First-principles data

formula; space group; case; functional; remark; E_f [eV atom⁻¹]
Hf₂TiSnC₂O₂; Pm; superlattice period 1 + 1; LAK; doubtful: it includes the strain energy of another functional's geometry; -1.41
Pb₃CdSe₂S₂; R-3m; superlattice period 4 + 4; DFT (PBE); -; -0.56
LaCo₂Ge₂; I4/mmm; -; PET-OMat-S (machine-learned potential); -; -0.59
HfSnO₄; P2₁/c; -; SevenNet-l3i5+D3(BJ) (machine-learned potential); -; -2.65
Al₃PAs₂; Imm2; -; r2SCAN meta-GGA; -; -0.67
LiAg₃; P6₃/mmc; -; DFT (PBEsol); -; -0.13
Cd₄SSeTe₂; Pm; -; DFT (PBE); -; -0.52
bulk Janus 3R-MoSSe; -; -; DFT-LDA; -; -0.92
ScInGa₂O₆; P-6m2; superlattice period 2 + 2; DFT-LDA; -; -2.60
LiBiS₂; P4/mmm; -; DFT (PBE); -; -0.67
NbWS3Te; P3m1; 2 + 2 superlattice; rev-vdW-DF2; -; -0.83
MoSe₂; -; freestanding sheet; PBE+D3(BJ); -; -0.58
CdHgZn₂Se₄; P3m1; superlattice period 1 + 1; PBE+D4; doubtful: it includes the strain energy of another functional's geometry; -0.49
Pt₃SnPbTeS; R3m; superlattice period 1 + 1; SCAN; doubtful: it includes the strain energy of another functional's geometry; -0.34
Cd₃ZnTe₂Se₂; Pm; -; DFT (PBE); doubtful: it includes the strain energy of another functional's geometry; -0.52
Ta₄CN₂; I-4m2; -; DFT (PBEsol); -; -0.94